Calculated properties

formula, space group, system, theory, remark, "ideal tensile strength (ITS, first local maximum in true stress) [GPa]"
HfSi2, Cmcm, "C49 structure, axes c < a < b, in tension along [001], other stresses relaxed", GGA-PBEsol, the same calculation in r2SCAN missed its lab check; in r2SCAN an instability sets in before the peak, 25.2
Cu3Sn, Pmmn, "D0a structure, axes b < c < a, in tension along [100], other stresses relaxed", RPBE, the same calculation in r2SCAN missed its lab check, 4.92